WC predicts that the (010) surface of Hf6CN5 in Cmmm (6.8 Å film) (remark: doubtful: it includes the strain energy of another functional's geometry) has a surface energy γ of 1.65 J/m^2.

r²SCAN gives USbSe (100) in #129 (4.1 Å thick film) a surface energy γ of 0.60 J/m^2.

BLYP gives LaO₂ (100) in #71 (11.1 Å thick film) (remark: doubtful: it includes the strain energy of another functional's geometry) a surface energy γ of 1.12 J/m^2.

HSE06 gives AgAu₂Pd₆ (001) in #12 (7.9 Å thick film) (remark: doubtful: it includes the strain energy of another functional's geometry) a surface energy γ of 1.56 J/m^2.

PBEsol predicts that the (100) surface of TaB in Cmcm (9.8 Å film) has a surface energy γ of 4.48 J/m^2.

r²SCAN gives AuAg₃S₂ (010) in #72 (19.0 Å thick film) a surface energy γ of 0.27 J/m^2.

MACE-MPA-0 (machine-learned potential) gives the (11-20) surface of CoCuAl5 in R3m (7.0 Å film) a surface energy γ of 1.19 J/m^2.

r²SCAN predicts that the (11-20) surface of Hf4GeC2P in P-6m2 (6.6 Å film) has a surface energy γ of 2.36 J/m^2.

r2SCAN+SOC predicts that SnRhLa (101̄0) in #189 (6.4 Å thick film) (remark: doubtful: it includes the strain energy of another functional's geometry) has a surface energy γ of 1.10 J/m^2.

HISS gives potassium monophosphide (100) in #19 (12.0 Å thick film) (remark: doubtful: it includes the strain energy of another functional's geometry) a surface energy γ of 0.52 J/m^2.

LDA predicts that the (010) surface of Rb2P2MnS6 in P21/c (18.3 Å film) (remark: doubtful: it includes the strain energy of another functional's geometry) has a surface energy γ of 0.19 J/m^2.

MACE-MPA-0 (machine-learned potential) predicts that a (101) slab of stishovite (silica) (9.0 Å thick film) has a surface energy γ of 1.65 J/m^2. In the lab, SiO2 (amorphous) shows a mean surface energy of 0.259 J/m² (296 K, surface enthalpy, dried precipitated silica gel, heat of solution calorimetry).

r²SCAN predicts that TlSbO₄ (100) in #65 (6.9 Å thick film) has a surface energy γ of 1.70 J/m^2.

EAM (force field) predicts that NiPtCo₄ (112̄0) in #191 (6.0 Å thick film) has a surface energy γ of 2.11 J/m^2.

r2SCAN+SOC gives CoYb₃ (100) in #62 (3.6 Å thick film) a surface energy γ of 0.57 J/m^2.

HSE06 predicts that Ga₂Zn₆Mg (010) in #71 (7.4 Å thick film) (remark: doubtful: it includes the strain energy of another functional's geometry) has a surface energy γ of 0.71 J/m^2.

r2SCAN+rVV10+SOC predicts that InLaPo₂ (010) in #38 (8.9 Å thick film) (remark: doubtful: it includes the strain energy of another functional's geometry) has a surface energy γ of 0.66 J/m^2.

PBEsol predicts that VLuO₃ (001) in #62 (7.7 Å thick film) has a surface energy γ of 1.59 J/m^2.

BEEF-vdW gives ordered Cd₀.₈Zn₀.₂S₀.₈Te₀.₂ (100) in #119 (8.3 Å thick film) (remark: doubtful: it includes the strain energy of another functional's geometry) a surface energy γ of 0.34 J/m^2.

HSE06 gives the (100) surface of CaPtCuGa2 in P4/nmm (8.5 Å film) (remark: doubtful: it includes the strain energy of another functional's geometry) a surface energy γ of 1.05 J/m^2.

r²SCAN predicts that Cu₅AuPt₆ (001) in #71 (11.6 Å thick film) has a surface energy γ of 2.04 J/m^2.

PBEsol gives the (110) surface of Hf2CrIn in P4/mmm (11.5 Å film) a surface energy γ of 1.93 J/m^2.

r²SCAN gives CoRu₂ (0001) in #164 (12.6 Å thick film) (remark: doubtful) a surface energy γ of 2.53 J/m^2.

PET-OMat-S (machine-learned potential) gives Co₃ZrHf₂ (110) in #123 (6.6 Å thick film) a surface energy γ of 1.54 J/m^2.